Simulation summary

formula & symmetry & case & functional & remark & result \\
\hline
Mg4Ir8Al3Si & Pm-3m & - & r²SCAN & doubtful & N(E) within ~0.4 eV of EF 0.229 states/eV per atom \\
ZrNbPd12Sb2 & #139 & - & vdW-DF-cx & - & N(E) within ~0.4 eV of EF 0.511 states/eV per atom \\
MnFeGe2 & P4/mmm & P4/mmm order with 33% unlike pairs & r²SCAN & - & N(E) within ~0.4 eV of EF 0.773 states/eV per atom; spin polarization near EF -33.21 %; maximum spin magnetic moment on a single atom 2.690 μB \\
Mo3Pt12Al & #123 & - & WC & - & N(E) within ~0.4 eV of EF 0.947 states/eV per atom; spin polarization near EF 16.21 %; maximum spin magnetic moment on a single atom 1.298 μB \\
P & Pm-3m & - & r2SCAN+D3(BJ) & - & N(E) within ~0.4 eV of EF 0.345 states/eV per atom \\
ordered Hf0.5Ti0.5ZrO & #1 & at 6 GPa & mBEEF & - & N(E) within ~0.4 eV of EF 0.311 states/eV per atom \\
ordered W0.75Mo0.25SeTe & #6 & -3% equibiaxial strain in (001) & r2SCAN+rVV10 & - & N(E) within ~0.4 eV of EF 0.262 states/eV per atom \\
Fe5Co2Ni5 & #12 & - & vdW-DF-C09 & - & N(E) within ~0.4 eV of EF 1.000 states/eV per atom; spin polarization near EF -40.96 %; maximum spin magnetic moment on a single atom 2.577 μB \\
V2TiReS8 & Pmm2 & - & optB86b-vdW & - & N(E) within ~0.4 eV of EF 0.301 states/eV per atom; spin polarization near EF 23.16 %; maximum spin magnetic moment on a single atom 0.780 μB \\
SrEuPd2As2 & #44 & - & GGA-PBEsol & - & N(E) within ~0.4 eV of EF 1.604 states/eV per atom; spin polarization near EF 66.80 %; maximum spin magnetic moment on a single atom 6.617 μB \\
Fe3Co4Si & #123 & - & r²SCAN & - & N(E) within ~0.4 eV of EF 0.387 states/eV per atom; spin polarization near EF -25.88 %; maximum spin magnetic moment on a single atom 3.100 μB \\
La5Cd2Sn & #140 & -2.4% equibiaxial strain in (001) & mBEEF & - & N(E) within ~0.4 eV of EF 1.261 states/eV per atom \\
Ag2C3S3 & #2 & with the lattice vectors of Cu2C3S3 & GGA-PBEsol & - & N(E) within ~0.4 eV of EF 0.191 states/eV per atom \\
Nb2WMoSe8 & Pmm2 & - & r2SCAN+rVV10 & - & N(E) within ~0.4 eV of EF 0.394 states/eV per atom \\
Co2Pd8Ga & #12 & - & GGA-PBEsol & - & N(E) within ~0.4 eV of EF 1.042 states/eV per atom; spin polarization near EF -48.63 %; maximum spin magnetic moment on a single atom 2.033 μB \\
NiPdAuZn3 & #139 & +1.5% equibiaxial strain in (110) & HSEsol & - & N(E) within ~0.4 eV of EF 0.234 states/eV per atom \\